Computed values

Calculations on Zn2Br3I [No. 187] with PET-MAD-S 1.6 (machine-learned potential) yield a lowest optical phonon at the zone centre (negative if imaginary) of -33.73 cm⁻¹.
With PBEsol, we obtain for Sc2YAlN4 [No. 123] (remark: doubtful) a lowest optical phonon at the zone centre (negative if imaginary) of -188.0 cm⁻¹.
Calculations on InGaN2 [No. 156] (+1.5% [1-100] uniaxial strain) with PBEsol yield a lowest optical phonon at the zone centre (negative if imaginary) of 105.5 cm⁻¹.
With SevenNet-l3i5 (machine-learned potential), we obtain for Ba4Cu2P3Cl3 [No. 12] (remark: doubtful: it relaxed to a cell whose proportions differ from the given one's by over 8%) a lowest optical phonon at the zone centre (negative if imaginary) of -60.21 cm⁻¹.
With MACE-MPA-0 (machine-learned potential), we obtain for B2 NiAl [Pm-3m] (+3.6% uniaxial strain along [001]) a lowest optical phonon at the zone centre (negative if imaginary) of 268.4 cm⁻¹.
Calculations on In3AlSbAs3 [No. 156] with r2SCAN yield a lowest optical phonon at the zone centre (negative if imaginary) of 33.56 cm⁻¹.
Calculations on scheelite SrWO4 [I41/a] (at 6 GPa) with PET-OMAD-S (machine-learned potential) yield a lowest optical phonon at the zone centre (negative if imaginary) of 58.47 cm⁻¹.
With r2SCAN, we obtain for cubic Li3Bi [Fm-3m] a lowest optical phonon at the zone centre (negative if imaginary) of 155.3 cm⁻¹.
Calculations on Cd2PCl [No. 156] with PET-MAD-S 1.6 (machine-learned potential) yield a lowest optical phonon at the zone centre (negative if imaginary) of 36.84 cm⁻¹.
Calculations on LiScSTe [No. 25] ((001) biaxial strain, ε∥ = -3%, ε⊥ = 0) with PBEsol yield a lowest optical phonon at the zone centre (negative if imaginary) of 89.30 cm⁻¹.
Calculations on TiAl [P-6m2] (at 8 GPa) with SevenNet-0 (machine-learned potential) yield a lowest optical phonon at the zone centre (negative if imaginary) of 136.0 cm⁻¹.
With PET-OMat-S (machine-learned potential), we obtain for NaSr2SiI [No. 99] (+2% [001] uniaxial strain) a lowest optical phonon at the zone centre (negative if imaginary) of 42.50 cm⁻¹.
Calculations on KAlF4 [I-4m2] with PET-MAD-S 1.6 (machine-learned potential) yield a lowest optical phonon at the zone centre (negative if imaginary) of -52.68 cm⁻¹.
With vdW-DF-cx, we obtain for Cs2FI [No. 166] a lowest optical phonon at the zone centre (negative if imaginary) of 48.57 cm⁻¹.
Calculations on GaAl3N4 [No. 156] with PBE yield a lowest optical phonon at the zone centre (negative if imaginary) of 131.2 cm⁻¹ and a mean electronic relative permittivity of 4.840.
Calculations on SiGe3 [P-6m2] (+2% uniaxial strain along [1-100], other dimensions held) with PBEsol yield a lowest optical phonon at the zone centre (negative if imaginary) of 48.49 cm⁻¹.
With PBEsol, we obtain for rock-salt AgCl [Fm-3m] (-1.5% biaxial strain in the (110) plane) a lowest optical phonon at the zone centre (negative if imaginary) of 103.8 cm⁻¹, a mean electronic relative permittivity of 5.495 and a long-wavelength refractive index (mean over directions) of 2.344. When unstrained AgCl (Fm-3m) is measured, the electronic permittivity is 3.9 and the refractive index is 2.
Calculations on InGa3S4 [No. 156] (in the InGa3Se4 lattice) with rVV10 yield a lowest optical phonon at the zone centre (negative if imaginary) of 13.20 cm⁻¹.
Calculations on SnGe7Si4 [No. 156] with PET-MAD-S 1.6 (machine-learned potential) yield a lowest optical phonon at the zone centre (negative if imaginary) of 39.50 cm⁻¹.
With r2SCAN, we obtain for a sheet of HfTaSe4 a lowest optical phonon at the zone centre (negative if imaginary) of 65.70 cm⁻¹.
With PBEsol, we obtain for Sc5AlN6 [No. 12] a lowest optical phonon at the zone centre (negative if imaginary) of 177.9 cm⁻¹.
With PET-OMat-S (machine-learned potential), we obtain for purple plague (AuAl2) [No. 225] (-1.6% [001] uniaxial strain) a lowest optical phonon at the zone centre (negative if imaginary) of 198.2 cm⁻¹.
Calculations on a sheet of germanium monoselenide (GeSe) (in the SnSe lattice) with RPBE yield a lowest optical phonon at the zone centre (negative if imaginary) of 67.38 cm⁻¹.
With PBE+D3(BJ), we obtain for Cd2SbCl [No. 160] a lowest optical phonon at the zone centre (negative if imaginary) of 19.79 cm⁻¹.